Calculated properties

orthorhombic Ca7Tl2AlO2 (calcium thallium aluminum oxide) (Cmmm), (001) surface plane
functional: r2SCAN+rVV10
γ_surf: 0.96 J m⁻²

monoclinic Pb6S5 (lead sulfide) (C2/m), (021) surface plane
functional: r2SCAN+rVV10
γ_surf: 0.43 J m⁻²

orthorhombic Sr-Pt-Cd compound Sr2Pt2Cd(101) (Immm)
functional: r2SCAN+rVV10
γ_surf: 0.97 J m⁻²

tetragonal Th-Mg compound ThMg(102) (P4/nmm)
functional: DFT-PBEsol
γ_surf: 1.03 J m⁻²